Relaxed structures from a DFT study of N on O's site next to Ta on Sn's site in SnO2 (P42/mnm)

They can include metastable forms, forms that only their symmetry keeps from distorting, and reference structures, such as a clean host or a free molecule. Many lattices were held, and may come from another functional. Learned potentials proposed many of the starting structures, and made any amorphous part.

A supercell with the defect (1 N, 47 O, 23 Sn and 1 Ta atoms), relaxed in r2SCAN:
72
Lattice="0 0 -9.602 -9.5191 0 3.2007 4.7596 9.5191 0" pbc="T T T"
O -0.91 0.925 -8.034
Sn -2.37 2.368 -7.998
O 0.912 3.831 -8.003
O -0.91 5.703 -8.002
Sn 2.373 7.14 -8.001
O 0.925 8.595 -8.004
Sn -0.017 0.017 -6.417
O -8.095 1.448 -6.39
O -3.291 1.44 -6.393
O -6.225 3.309 -6.4
O -1.46 3.306 -6.394
Sn -4.745 4.749 -6.399
Sn -0.006 4.764 -6.4
O -3.253 6.153 -6.386
O 1.467 6.207 -6.399
O -1.412 8.036 -6.386
O 3.305 8.071 -6.411
Sn 0.005 9.514 -6.397
O -3.86 8.605 -4.879
O -5.687 0.93 -4.804
O -0.908 0.924 -4.781
Sn -7.143 2.387 -4.8
Sn -2.373 2.372 -4.79
O -3.852 3.808 -4.79
O 0.92 3.823 -4.806
O -5.673 5.701 -4.811
O -0.904 5.684 -4.788
Sn -2.367 7.131 -4.81
Sn 2.383 7.142 -4.8
O 0.93 8.594 -4.795
Sn -4.759 0.001 -3.201
O -8.058 1.442 -3.209
O -3.295 1.444 -3.19
O -6.23 3.318 -3.202
O -1.457 3.303 -3.189
Sn 0.012 4.748 -3.198
Sn -4.765 4.766 -3.204
O -3.302 6.215 -3.216
O 1.475 6.198 -3.198
O -1.467 8.077 -3.215
O 3.287 8.084 -3.199
O -5.683 0.931 -1.602
Sn -7.14 2.38 -1.602
Sn -2.395 2.391 -1.589
O -3.856 3.827 -1.608
O 0.918 3.82 -1.589
O -5.673 5.699 -1.599
O -0.907 5.693 -1.611
Sn -2.376 7.136 -1.611
Sn 2.384 7.139 -1.6
O -3.838 8.583 -1.637
O 0.928 8.593 -1.601
O -0.93 0.945 -1.529
O -8.07 1.466 0.002
O -3.32 1.46 0.006
O -6.223 3.315 0.002
O -1.481 3.332 0.005
Sn -4.754 4.759 0.003
Sn -0.008 4.767 0
O -3.277 6.181 -0.02
O 1.47 6.21 -0.002
O -1.44 8.056 -0.022
O 3.299 8.109 0.01
Sn -4.724 9.486 0.006
Sn -0.004 9.517 -0.001
O -5.694 0.917 1.609
Sn -7.135 2.379 1.603
O -3.848 3.81 1.602
O -5.659 5.705 1.61
Sn -2.384 7.143 1.597
N -3.843 8.591 1.672
Ta -4.709 9.469 3.11

A supercell with the defect (1 N, 47 O, 23 Sn and 1 Ta atoms), relaxed in HSE06:
72
Lattice="0 0 -9.602 -9.5191 0 3.2007 4.7596 9.5191 0" pbc="T T T"
O -0.911 0.923 -8.031
Sn -2.369 2.366 -7.997
O 0.912 3.834 -8.002
O -0.911 5.7 -8.003
Sn 2.374 7.14 -8.001
O 0.923 8.597 -8.003
Sn -0.018 0.018 -6.418
O -8.093 1.447 -6.391
O -3.291 1.444 -6.392
O -6.227 3.304 -6.4
O -1.461 3.304 -6.394
Sn -4.746 4.749 -6.398
Sn -0.005 4.763 -6.4
O -3.258 6.161 -6.386
O 1.468 6.211 -6.399
O -1.417 8.037 -6.387
O 3.304 8.068 -6.411
Sn 0.005 9.514 -6.397
O -3.863 8.608 -4.882
O -5.685 0.927 -4.804
O -0.907 0.921 -4.781
Sn -7.143 2.386 -4.799
Sn -2.373 2.372 -4.789
O -3.851 3.814 -4.79
O 0.919 3.826 -4.805
O -5.674 5.696 -4.811
O -0.904 5.679 -4.79
Sn -2.367 7.13 -4.811
Sn 2.382 7.141 -4.8
O 0.929 8.597 -4.794
Sn -4.759 0.001 -3.201
O -8.057 1.444 -3.209
O -3.294 1.448 -3.189
O -6.231 3.314 -3.202
O -1.459 3.301 -3.189
Sn 0.011 4.748 -3.198
Sn -4.765 4.766 -3.204
O -3.3 6.217 -3.216
O 1.475 6.202 -3.198
O -1.467 8.073 -3.215
O 3.287 8.079 -3.2
O -5.682 0.928 -1.603
Sn -7.14 2.38 -1.602
Sn -2.394 2.391 -1.588
O -3.855 3.831 -1.607
O 0.918 3.824 -1.588
O -5.673 5.695 -1.6
O -0.907 5.689 -1.611
Sn -2.376 7.136 -1.612
Sn 2.384 7.138 -1.601
O -3.839 8.586 -1.638
O 0.927 8.595 -1.6
O -0.929 0.942 -1.527
O -8.067 1.466 0.002
O -3.318 1.462 0.007
O -6.223 3.311 0.002
O -1.481 3.328 0.006
Sn -4.754 4.759 0.003
Sn -0.008 4.767 0.001
O -3.278 6.187 -0.019
O 1.471 6.214 -0.001
O -1.443 8.056 -0.022
O 3.302 8.105 0.008
Sn -4.723 9.485 0.004
Sn -0.003 9.517 -0.001
O -5.692 0.916 1.608
Sn -7.135 2.378 1.602
O -3.848 3.815 1.603
O -5.661 5.699 1.609
Sn -2.385 7.145 1.597
N -3.844 8.595 1.671
Ta -4.707 9.466 3.106

A supercell with the defect (1 N, 47 O, 23 Sn and 1 Ta atoms), relaxed in PBEsol:
72
Lattice="0 0 -9.602 -9.5191 0 3.2007 4.7596 9.5191 0" pbc="T T T"
O -0.902 0.926 -8.042
Sn -2.37 2.366 -7.997
O 0.902 3.825 -8.003
O -0.902 5.713 -8.003
Sn 2.373 7.14 -8.002
O 0.92 8.592 -8.006
Sn -0.018 0.018 -6.415
O -8.092 1.441 -6.391
O -3.28 1.432 -6.393
O -6.233 3.316 -6.4
O -1.465 3.308 -6.394
Sn -4.743 4.748 -6.398
Sn -0.008 4.767 -6.4
O -3.24 6.142 -6.387
O 1.475 6.203 -6.399
O -1.415 8.037 -6.388
O 3.3 8.076 -6.412
Sn 0.005 9.512 -6.397
O -3.869 8.604 -4.885
O -5.682 0.934 -4.805
O -0.898 0.927 -4.776
Sn -7.143 2.388 -4.801
Sn -2.371 2.37 -4.789
O -3.861 3.799 -4.79
O 0.911 3.816 -4.808
O -5.664 5.708 -4.813
O -0.896 5.69 -4.787
Sn -2.369 7.133 -4.812
Sn 2.384 7.143 -4.799
O 0.926 8.591 -4.795
Sn -4.759 0.002 -3.201
O -8.052 1.436 -3.211
O -3.288 1.439 -3.19
O -6.239 3.324 -3.202
O -1.463 3.308 -3.188
Sn 0.014 4.747 -3.199
Sn -4.766 4.766 -3.205
O -3.296 6.21 -3.218
O 1.486 6.192 -3.197
O -1.475 8.083 -3.216
O 3.281 8.091 -3.196
O -5.678 0.936 -1.602
Sn -7.141 2.38 -1.602
Sn -2.396 2.392 -1.589
O -3.866 3.821 -1.609
O 0.91 3.813 -1.587
O -5.665 5.706 -1.599
O -0.898 5.698 -1.613
Sn -2.376 7.134 -1.613
Sn 2.385 7.139 -1.598
O -3.844 8.576 -1.638
O 0.923 8.59 -1.601
O -0.925 0.95 -1.522
O -8.065 1.462 0.004
O -3.316 1.457 0.007
O -6.232 3.321 0.002
O -1.491 3.34 0.006
Sn -4.754 4.759 0.003
Sn -0.01 4.768 0
O -3.267 6.172 -0.022
O 1.477 6.204 -0.002
O -1.446 8.06 -0.024
O 3.296 8.116 0.01
Sn -4.717 9.48 0.011
Sn -0.005 9.517 -0.001
O -5.69 0.919 1.61
Sn -7.135 2.378 1.604
O -3.858 3.802 1.602
O -5.648 5.713 1.611
Sn -2.387 7.146 1.595
N -3.846 8.584 1.676
Ta -4.716 9.475 3.114

A supercell with the defect (1 N, 47 O, 23 Sn and 1 Ta atoms), relaxed in RPBE:
72
Lattice="0 0 -9.602 -9.5191 0 3.2007 4.7596 9.5191 0" pbc="T T T"
O -0.889 0.943 -8.042
Sn -2.369 2.366 -7.997
O 0.887 3.806 -8.003
O -0.885 5.733 -8.004
Sn 2.373 7.138 -8.002
O 0.907 8.573 -8.006
Sn -0.017 0.018 -6.416
O -8.08 1.426 -6.39
O -3.265 1.412 -6.393
O -6.248 3.338 -6.4
O -1.479 3.328 -6.394
Sn -4.742 4.748 -6.398
Sn -0.009 4.768 -6.4
O -3.222 6.121 -6.387
O 1.492 6.181 -6.398
O -1.428 8.055 -6.388
O 3.286 8.093 -6.412
Sn 0.006 9.513 -6.397
O -3.878 8.585 -4.881
O -0.883 0.945 -4.776
O -5.666 0.954 -4.805
Sn -7.142 2.389 -4.8
Sn -2.37 2.37 -4.789
O -3.876 3.778 -4.79
O 0.895 3.796 -4.808
O -5.646 5.729 -4.813
O -0.879 5.712 -4.785
Sn -2.369 7.133 -4.811
Sn 2.385 7.142 -4.799
O 0.912 8.57 -4.794
Sn -4.759 0.001 -3.201
O -8.036 1.416 -3.21
O -3.272 1.418 -3.19
O -6.255 3.346 -3.201
O -1.479 3.329 -3.189
Sn 0.015 4.747 -3.199
Sn -4.765 4.766 -3.205
O -3.279 6.189 -3.218
O 1.503 6.17 -3.197
O -1.49 8.103 -3.215
O 3.266 8.111 -3.197
O -5.663 0.956 -1.602
Sn -7.142 2.38 -1.602
Sn -2.395 2.391 -1.59
O -3.882 3.799 -1.61
O 0.894 3.793 -1.587
O -5.647 5.726 -1.598
O -0.881 5.719 -1.613
Sn -2.376 7.133 -1.613
Sn 2.386 7.139 -1.599
O -3.859 8.556 -1.638
O 0.907 8.569 -1.601
O -0.911 0.965 -1.527
O -8.053 1.445 0.004
O -3.302 1.438 0.007
O -6.248 3.342 0.003
O -1.506 3.359 0.006
Sn -4.754 4.758 0.003
Sn -0.009 4.767 0
O -3.25 6.151 -0.021
O 1.494 6.182 -0.002
O -1.462 8.08 -0.023
O 3.28 8.135 0.011
Sn -4.716 9.478 0.01
Sn -0.005 9.517 -0.001
O -5.677 0.937 1.61
Sn -7.135 2.379 1.604
O -3.874 3.78 1.602
O -5.63 5.734 1.611
Sn -2.388 7.145 1.595
N -3.857 8.567 1.674
Ta -4.714 9.471 3.112
